Within DFT-r2SCAN, a Ga atom (bonded to 4 O; 3.47 Å from the defect) at interstitial H (charge -1; as a hydroxyl; nearest metals Zn at 2.5 Å, In at 2.8 Å, Ga at 2.9 Å, In at 2.9 Å and Ga at 3.5 Å) in amorphous InGaZnO4 of low density (4.75 g/cm³) (remark: such values missed their lab check; a learned potential made the glass; it may ionize in a larger cell; metals trap two of the electrons, and in HSE06 such forms are almost never as stable as charge +1; includes a lasting rearrangement of the glass) is found to have a ⁷¹Ga quadrupole coupling constant (C_Q) of -8.6 MHz and a ηQ of 0.65.
Within DFT-r2SCAN, a Ga atom (bonded to 4 O; 2.90 Å from the defect) at interstitial H (charge -1; as H on metal; nearest metals In at 1.8 Å, Zn at 2.0 Å, In at 2.8 Å, Ga at 2.9 Å and Zn at 3.2 Å) in amorphous indium gallium zinc oxide with an atomic ratio of In:Ga:Zn = 1:3:2 (remark: such values missed their lab check; a learned potential made the glass; usually not the lowest form at this charge) is found to have a ⁷¹Ga quadrupole coupling constant (C_Q) of 12.3 MHz and a ηQ of 0.27.